First-principles data

Ruddlesden-Popper Ca3Ti2O7, neutral calcium monovacancy (VCa), 8b position, fractional coordinates (0.19, 0.24, 0.08), calcium-rich conditions; DFT (r2SCAN); E_form 9.35 eV
alpha-GeTe (R3m), neutral Ge vacancy, Ge-rich; r2SCAN+rVV10; E_form 0.16 eV
IrO2 (iridium dioxide) (Pa-3), neutral iridium monovacancy (VIr), Ir-rich regime; DFT (r2SCAN); E_form 3.59 eV
Sr8Cu3In4N5 (Immm), neutral copper monovacancy (VCu), Wyckoff position 2a at (0, 0, 0), Cu-rich limit; DFT (r2SCAN); E_form 0.65 eV
AgNO3 (silver(I) nitrate) (R3c), neutral nitrogen monovacancy (VN), N-rich regime; DFT (r2SCAN); E_form 2.41 eV
Sc2(CN2)3 (R-3c), neutral N vacancy, N-rich; DFT (r2SCAN); E_form 3.38 eV
fcc lanthanum metal, neutral monovacancy (VLa), La-rich regime; DFT (r2SCAN); E_form 1.42 eV
ZrSiS (zirconium silicon sulfide) (P4/nmm), neutral zirconium monovacancy (VZr), Zr-rich regime; DFT (r2SCAN); E_form 4.46 eV
SnP3 (tin triphosphide) (R-3m), neutral phosphorus monovacancy (VP), P-rich regime; DFT (r2SCAN) (remark: ends as Sn on P's site beside a vacancy of Sn); E_form 1.18 eV
zinc-blende GaP (F-43m), neutral P vacancy, P-rich; DFT (r2SCAN); E_form 4.10 eV
SrPt4Ge12 (Im-3), neutral Sr vacancy, Sr-rich; DFT (r2SCAN); E_form 3.92 eV
ordered La3PSe1.5S0.5 (C2/m), neutral phosphorus monovacancy (VP), P-rich regime; r2SCAN+rVV10; E_form 4.63 eV
La2W3O12 (C2/c), neutral O vacancy, site 8f at 0.12 0.21 0.43, O-rich; DFT (r2SCAN); E_form 4.71 eV
Sc2CoIn (P4/mmm), neutral Sc vacancy, Sc-rich; DFT (r2SCAN); E_form 2.47 eV
RbBe2(BO3)F2 (rubidium beryllium fluoroborate) (R-3c), neutral boron monovacancy (VB), B-rich regime; DFT (r2SCAN); E_form 11.03 eV
spinel Lu2MnS4, neutral manganese monovacancy (VMn), Mn-rich regime; DFT (r2SCAN); E_form 4.40 eV